Calculated properties

HSE06 on r²SCAN geometries predicts that a Ga atom (bonded to 5 O at 1.85 to 2.22 Å) in amorphous phase of InGaZnO₄ (3 K/ps quench) (pristine, quenched model 3) (remark: such values missed their lab check; a learned potential made the glass) has a quadrupole coupling C_Q of ⁷¹Ga of -15.3 MHz.